Formula  Space group  Case  Theory  Remark  Formation enthalpy [eV/atom]  measured
HfPtSe3Te  P3m1  -  TPSS  doubtful: it includes the strain energy of another functional's geometry  -0.8  -
Mn2AuZn  P4/mmm  -  r²SCAN  doubtful: it includes the strain energy of another functional's geometry  -0.2  -
BST50  P4mm  -  r²SCAN  -  -3.4  -
InAuS3  C2/c  -  GGA-PBE  -  -0.2  -
LuNd2Ni3Si6  Cmmm  -  GGA-PBE  -  -0.6  -
ZrTi2Ta2N5  R3m  -  WC  doubtful: it includes the strain energy of another functional's geometry  -1.6  -
SnGe3Si8  P3m1  -  PBE+rVV10L  doubtful: it includes the strain energy of another functional's geometry  0.1  -
CdSnS2  P4mm  -  rev-vdW-DF2  -  -0.4  -
AlNbAs2Cl2  P2/m  -  PET-OMat-S (machine-learned potential)  doubtful: it includes the strain energy of another functional's geometry  -0.5  -
YAlN2  P4/mmm  -  MACE-MPA-0 (machine-learned potential)  -  -1.0  -
Cs3Rb5O4  R3m  -  RPBE  doubtful: it includes the strain energy of another functional's geometry  -0.8  -
Mg2Zn3S3Se2  R3m  -  DFT-LDA  -  -1.0  -
SrMg2Bi2  P-3m1  -  GGA-PBEsol  -  -0.6  -
Sr3ZrSn2O9  P-3m1  -  GGA-PBEsol  doubtful: it includes the strain energy of another functional's geometry  -2.7  -
ilmenite sodium niobate  -  -  GGA-PBE  doubtful: it includes the strain energy of another functional's geometry  -2.5  NaNbO3 (rhombic, Pbcm): formation enthalpy = -1325 kJ/mol (298 K)
HfZr2TiO8  P2  P2-type order, 75% pairs of dissimilar atoms  SevenNet-0+D3(BJ) (machine-learned potential)  -  -3.3  -